Task: estimate the r²SCAN result for an In atom (neighbours O at 2.02, 2.08, 2.10, 2.10 and 2.36 Å; nearest metal Ga at 3.20 Å; 3.57 Å from the defect) at interstitial H (charge 0; as H on metal; nearest metals Zn at 1.7 Å, Zn at 1.7 Å, Ga at 3.1 Å, Ga at 3.2 Å and Zn at 3.4 Å) in amorphous InGaZnO4 (remark: a learned potential made the glass; the structure isn't a minimum in HSE06; this form is never the stable one in HSE06).
Answer: l = 0 component of the spin population in the atom's PAW augmentation sphere -0.001 electrons, p-orbital spin population in the atom's PAW sphere -0.001 electrons and nd↑ − nd↓ in the atom's PAW sphere 0.001 electrons

Task: estimate the r²SCAN result for an In atom (neighbours O at 2.09, 2.14, 2.15, 2.17, 2.21 and 2.27 Å; nearest metal Ga at 3.00 Å; 5.32 Å from the defect) at an O vacancy holding one H (charge 0; as H on metal; the missing O was bonded to 2 Ga and 1 Zn; nearest metals Ga at 1.8 Å, Ga at 2.0 Å, Zn at 2.1 Å, Ga at 2.9 Å and Ga at 3.6 Å) in amorphous mixed oxide of indium, gallium and zinc in the atomic proportions 1:4:1 (remark: a learned potential made the glass; it may ionize in a larger cell; this form is never the stable one in HSE06).
Answer: l = 0 component of the spin population in the atom's PAW augmentation sphere 0.005 electrons, p-orbital spin population in the atom's PAW sphere 0.001 electrons and nd↑ − nd↓ in the atom's PAW sphere 0.001 electrons

Q: What does LAK on r2SCAN geometries give for an In atom (neighbours O at 2.09, 2.10, 2.12, 2.15 and 2.28 Å; nearest metal Zn at 3.01 Å; 4.16 Å from the defect) at interstitial H (charge 0; as H on metal; nearest metals Zn at 1.8 Å, Zn at 1.9 Å, In at 2.1 Å, Zn at 2.1 Å and In at 3.2 Å) in amorphous In-Ga-Zn oxide (In:Ga:Zn = 5:1:6) (remark: a learned potential made the glass; the structure isn't a minimum in HSE06; this form is never the stable one in HSE06)?
A: The l = 0 component of the spin population in the atom's PAW augmentation sphere is -0.002 electrons, the p-orbital spin population in the atom's PAW sphere is 0.002 electrons and the nd↑ − nd↓ in the atom's PAW sphere is 0.003 electrons.

Task: estimate the HSE06 on r2SCAN geometries result for an In atom (neighbours O at 2.18, 2.21, 2.27, 2.32, 2.34 and 2.45 Å; nearest metal Zn at 3.03 Å; 4.38 Å from the defect) at an O vacancy (charge +1; the missing O was bonded to 1 In and 2 Ga; nearest metals Ga at 1.8 Å, In at 2.0 Å, Ga at 2.2 Å, Zn at 3.4 Å and In at 3.6 Å) in amorphous mixed oxide of indium, gallium and zinc in the atomic proportions 2:1:1 (remark: a learned potential made the glass; this form is never the stable one in HSE06).
Answer: l = 0 component of the spin population in the atom's PAW augmentation sphere 0.004 electrons, p-orbital spin population in the atom's PAW sphere 0.001 electrons and nd↑ − nd↓ in the atom's PAW sphere 0.000 electrons

Q: What does HSE06 on r2SCAN geometries give for an O atom (neighbours Ga at 1.88 Å (which has 4 O), Zn at 1.93 Å (4 O), Zn at 1.95 Å (4 O), In at 2.63 Å (4 O); 3.05 Å from the defect) at an O vacancy (charge +1; the missing O was bonded to 1 In and 2 Zn; nearest metals In at 2.0 Å, Zn at 2.5 Å, Zn at 2.9 Å, Zn at 2.9 Å and Zn at 3.0 Å) in amorphous In-Ga-Zn oxide (In:Ga:Zn = 1:3:6) (remark: a learned potential made the glass; it may ionize in a larger cell; this form is never the stable one in HSE06)?
A: The l = 0 component of the spin population in the atom's PAW augmentation sphere is 0.008 electrons and the p-orbital spin population in the atom's PAW sphere is 0.035 electrons.

Q: What does r²SCAN give for an In atom (neighbours O at 2.07, 2.08, 2.12, 2.24 and 2.34 Å; nearest metal Zn at 3.00 Å; 2.47 Å from the defect) at an O vacancy holding one H (charge 0; as H on metal; the missing O was bonded to 2 In, 1 Ga and 1 Zn; nearest metals Zn at 1.9 Å, In at 1.9 Å, Zn at 2.7 Å, In at 2.7 Å and In at 3.5 Å) in amorphous In-Ga-Zn oxide (In:Ga:Zn = 4:1:1) (remark: a learned potential made the glass; it may ionize in a larger cell; this form is never the stable one in HSE06)?
A: The l = 0 component of the spin population in the atom's PAW augmentation sphere is 0.002 electrons, the p-orbital spin population in the atom's PAW sphere is 0.002 electrons and the nd↑ − nd↓ in the atom's PAW sphere is 0.001 electrons.

Task: estimate the HSE06 on r2SCAN geometries result for an O atom (neighbours Ga at 1.87 Å (which has 4 O), Ga at 1.92 Å (5 O), Ga at 2.00 Å (6 O); 2.67 Å from the defect) at an O vacancy (charge +1; the missing O was bonded to 3 Ga; nearest metals Ga at 1.7 Å, Ga at 1.8 Å, Ga at 2.1 Å, Ga at 3.1 Å and Ga at 3.1 Å) in amorphous Ga2O3 (remark: a learned potential made the glass; this form is never the stable one in HSE06).
Answer: l = 0 component of the spin population in the atom's PAW augmentation sphere 0.008 electrons and p-orbital spin population in the atom's PAW sphere 0.044 electrons

Task: estimate the HSE06 on r2SCAN geometries result for an O atom (neighbours Ga at 1.85 Å (which has 3 O), Zn at 1.95 Å (4 O), Zn at 1.95 Å (3 O); 2.36 Å from the defect) at an O vacancy holding one H (charge 0; as H on metal; the missing O was bonded to 1 Ga and 3 Zn; nearest metals Ga at 1.7 Å, Zn at 2.0 Å, Zn at 2.0 Å, Zn at 2.2 Å and Zn at 3.1 Å) in amorphous gallium zinc oxide with an atomic Ga:Zn ratio of 1:5 (remark: a learned potential made the glass; this form is never the stable one in HSE06).
Answer: l = 0 component of the spin population in the atom's PAW augmentation sphere 0.004 electrons and p-orbital spin population in the atom's PAW sphere 0.043 electrons

Q: What does r²SCAN give for an H atom (neighbours Zn at 1.89 Å (which has 5 O), Zn at 2.18 Å (4 O); nearest O at 2.19 and 2.48 Å) with the most spin in its sphere at interstitial H (charge 0; as H on metal; nearest metals Zn at 1.9 Å, Zn at 2.2 Å, Zn at 2.7 Å, Zn at 2.7 Å and Zn at 2.9 Å) in amorphous indium zinc oxide with an atomic In:Zn ratio of 1:3 (remark: a learned potential made the glass; this form is never the stable one in HSE06)?
A: The l = 0 component of the spin population in the atom's PAW augmentation sphere is 0.278 electrons.

Q: What does r²SCAN give for an O atom (neighbours Ga at 1.84 Å (which has 3 O), Zn at 2.01 Å (4 O), In at 2.23 Å (5 O), Ga at 2.31 Å (5 O); 2.82 Å from the defect) at an O vacancy (charge +1; the missing O was bonded to 2 Ga and 1 Zn; nearest metals Ga at 1.6 Å, Ga at 1.9 Å, Zn at 2.1 Å, Zn at 3.0 Å and In at 3.2 Å) in amorphous mixed oxide of indium, gallium and zinc in the atomic proportions 2:1:2 (remark: a learned potential made the glass; this form is never the stable one in HSE06)?
A: The l = 0 component of the spin population in the atom's PAW augmentation sphere is 0.004 electrons and the p-orbital spin population in the atom's PAW sphere is 0.049 electrons.

Task: estimate the r²SCAN result for an O atom (neighbours Zn at 2.00 Å (which has 4 O), In at 2.19 Å (5 O), In at 2.21 Å (4 O), In at 2.23 Å (6 O); 3.14 Å from the defect) at an O vacancy (charge +1; the missing O was bonded to 1 In and 2 Ga; nearest metals Ga at 1.8 Å, In at 1.9 Å, Ga at 2.9 Å, In at 3.0 Å and Zn at 3.3 Å) in amorphous mixed oxide of indium, gallium and zinc in the atomic proportions 4:2:3 (remark: a learned potential made the glass; this form is never the stable one in HSE06).
Answer: l = 0 component of the spin population in the atom's PAW augmentation sphere 0.004 electrons and p-orbital spin population in the atom's PAW sphere 0.052 electrons

Task: estimate the LAK on r2SCAN geometries result for a Zn atom (neighbours O at 1.90, 1.95 and 2.09 Å; nearest metal Zn at 2.66 Å; 1.29 Å from the defect) with the most spin in its sphere at an O vacancy (charge +1; the missing O was bonded to 1 In and 3 Zn; nearest metals Zn at 1.3 Å, Zn at 1.7 Å, Zn at 2.3 Å, In at 2.6 Å and Zn at 3.3 Å) in amorphous indium zinc oxide with an atomic In:Zn ratio of 1:5 (remark: a learned potential made the glass; it may ionize in a larger cell; this form is never the stable one in HSE06).
Answer: l = 0 component of the spin population in the atom's PAW augmentation sphere 0.061 electrons, p-orbital spin population in the atom's PAW sphere 0.055 electrons and nd↑ − nd↓ in the atom's PAW sphere 0.004 electrons